DFT results

r²SCAN+rVV10 gives an F atom (bonded to Si of the surface; one of 2 alike) of reacted CHF3 (split into CHF (on N) and 2 × F (on Si)) on adsorbate-free β-Si3N4(0001) (surface coverage 0.67 nm⁻²) (remark: the surface is metastable, as it has a lower form; other products may be lower) an adsorbate–surface F–Si bond length of 1.59 Å and a height h above the top non-H atom of the adsorbate-free slab of 1.1 Å.